D019 MoCo₃ (space group P6₃/mmc), (0001) in-plane biaxial strain of +0.5% | r²SCAN | average DOS within approximately ±0.2 eV of the Fermi level 0.684 states/eV per atom | electron spin polarization in an energy window around EF 20.34 % | highest spin moment of any atom 0.830 μ_B
MgHg2Zn2Se5 (space group I-4m2) | PET-OMAD-S (machine-learned potential) | frequency of the lowest Γ-point optical mode (negative values denote imaginary frequencies) 20.93 cm⁻¹
triclinic bismuth orthoniobate, (010) in-plane biaxial strain of +1% | r²SCAN | distance from oxygen to the furthest atom in its first coordination sphere 2.373 Å | ε⊥ (normal to the (010) plane) -0.677 %
LuPt₂Ni (space group P4/mmm) | PET-OMat-S (machine-learned potential) | ΔHf -0.89 eV per atom
FeCoNi₆ (space group P4/mmm) | HSE06 | average DOS within approximately ±0.2 eV of the Fermi level 0.198 states/eV per atom | electron spin polarization in an energy window around EF 1.50 % | highest spin moment of any atom 3.493 μ_B
LaFCl₂ (space group R3m), uniaxial ε_[11̄00] = +1.5%, ε⊥ = 0 | PBEsol+D3 (remark: doubtful: it relaxed to a cell whose proportions differ from the given one's by over 8%) | mh* (harmonic average over directions) 0.945 mₑ | strain-induced change in total energy 1.904 meV atom⁻¹ | uniaxial tensile stress (negative in compression) 1.818 GPa
Ca₅MgTe₅S (space group Cm), +1.5% biaxial strain in (100), no Poisson relaxation | HSE06 | calculated lowest direct bandgap 2.801 eV | mh* (harmonic average over directions) 0.413 mₑ | strain-induced change in total energy 3.711 meV atom⁻¹ | average in-plane stress (σxx + σyy)/2 (tensile > 0) 1.336 GPa
PtPdAgIn (space group Pmmm) | optB86b-vdW (remark: doubtful) | avg. Fermi velocity vF 5.738 10⁵ m/s
Mn₂Co₃Ga (space group P3̄m1) | MACE-MPA-0 (machine-learned potential) | frequency of the lowest Γ-point optical mode (negative values denote imaginary frequencies) 98.50 cm⁻¹
SiC (space group P-4m2) | optB88-vdW | average DOS within approximately ±0.2 eV of the Fermi level 0.276 states/eV per atom
Mg4CdHgSn2Se8 (space group Pm) | HSE06 | calculated lowest direct bandgap 2.026 eV
barium ferroniobate (space group Fm3̄m) | MACE-MPA-0 (machine-learned potential) | ΘD (elastic) 457.6 K
MgZn₄Se₂Te₃ (space group C2/m), external pressure of 1.5 GPa | r²SCAN | atomic volume 21.7 Å³ per atom
Ge10SiC (space group Cm) | PET-OMAD-S (machine-learned potential) | bulk modulus B0 75 GPa
Os₄FeGa₅ (space group P4/mmm), (110) in-plane biaxial strain of -1.6% | PBEsol (remark: doubtful) | strain-induced change in total energy 10.03 meV atom⁻¹
BiAs₇Te₁₂ (space group Pm) | r²SCAN+D3(BJ)+SOC (remark: doubtful: the gap is so narrow that the bands may be crossed or inverted) | calculated E_gap 0.13 eV